{"formula": "SbVTe2Se2", "case": "sheet", "xc": "SevenNet-0 (machine-learned potential)", "mixing energy relative to isostructural SbVSe4 and SbVTe4 sheets [meV per atom]": -4.563}
{"formula": "SbVTeSe3", "case": "nanosheet", "xc": "SevenNet-0 (machine-learned potential)", "mixing energy relative to isostructural SbVSe4 and SbVTe4 sheets [meV per atom]": -6.417}